First-principles data

Crystal  Symmetry  Functional  Result
Br4NbOTl  C2  r2SCAN+rVV10  slope of Eg versus pressure -123 meV/GPa; computed dE_g/d ln V 2.37 eV; computed volume deformation potential of the minimum direct band gap 1.98 eV; inverse volume compressibility 19.3 GPa
F2MgO2  C2/m  r2SCAN+rVV10  slope of Eg versus pressure 108 meV/GPa; computed dE_g/d ln V -1.94 eV; computed volume deformation potential of the minimum direct band gap -0.97 eV; volume scaling exponent of the magnetic moment 0.01; inverse volume compressibility 18.0 GPa